Computed values

We ran sX-LDA on TlSrSCl (#160) and found that its cell volume per atom is 29 A^3/atom.